We ran HSE06 on a Hg3SeTe2(010) slab (space group Imm2) (20.3 Å film) and found that its ionisation energy is 5.3 eV. When an ordered MgSe0.25Te0.75(11-20) slab (space group R3m) (6.7 Å film) is calculated with HSE06, the E_vac − E_CBM is 3.0 eV. When the (100) surface of FeCo2Pt (space group I-4m2) (5.4 Å film) is calculated with PBEsol, the average DOS within approximately ±0.2 eV of the Fermi level is 1.190 states/eV per atom, the spin polarization P close to the Fermi level is -68.50 % and the highest spin moment of any atom is 3.074 μB. We ran HSE06 on a Cs4PtO4(010) slab (space group C2/m) (6.6 Å film) and found that its ionisation energy is 2.4 eV. We ran r2SCAN on the point defect Ta_Sn in NaCl-type SnSe (1 in 16) and found that its lattice parameter along the a axis is 5.989 Å, its ⟨d⟩ from the doped site to its 6 NNs is 2.708 Å and its relative variation of the volume per atom is -1.623 %. We ran r2SCAN+SOC on the (110) surface of PdAl4Si (space group I41/amd) (8.4 Å film) and found that its average DOS within approximately ±0.2 eV of the Fermi level is 0.331 states/eV per atom. When Na2MgAlF7 (space group Imma) is calculated with GW (G0W0@r2SCAN), the calculated maximum bandgap in the neighbourhood of the Fermi energy is 11.62 eV and the calculated energy gap between occupied and unoccupied states is 11.62 eV. When CsPdTe (space group C2/m) is calculated with HSE06, the calculated electronic band gap is 0.0 eV. We ran PET-OMat-S (machine-learned potential) on the point defect Cd_Ga (site 4 of 4) in InGa4Al3Sb8 (space group R3m) (1 in 16) and found that its substitutional energy is 0.5 eV. We ran r2SCAN on a (001) film of Au3Ga2Al (about 10 Å thick ({001} on the underlying tetragonal axes), with Ag for the outermost Au) (remark: doubtful) and found that its workfunction is 3.6 eV. When the point defect In_Mg in CaMgGa2 (space group Fm-3m) (1 in 8) is calculated with LDA (remark: doubtful: it includes the strain energy of another functional's geometry), the substitutional energy is 0.3 eV. We ran HSE06 on the (110) surface of Hf3Ru2Ni (space group P4/mmm) (9.0 Å film) and found that its workfunction is 4.3 eV. We ran optB88-vdW on a (101) film of RbIF (about 8 Å thick (on the ordered crystal's own axes)) and found that its E_vac − E_CBM is 2.6 eV. We ran r2SCAN+D3(BJ) on Y substituting for Sc in a sheet of ScSe2 (1 in 12) (remark: doubtful: it includes the strain energy of another functional's geometry) and found that its substitutional energy is -0.4 eV. We ran SevenNet-0 (machine-learned potential) on the (11-20) surface of Co2Ni2InSb (space group P-6m2) (4.2 Å film) (remark: not the ground state) and found that its γ_surf is 0.8 J/m^2. When a sheet of NbWSnS6 (space group Cm) (2 layers) is calculated with HSE06+D3(BJ), the calculated electronic band gap is 0.0 eV.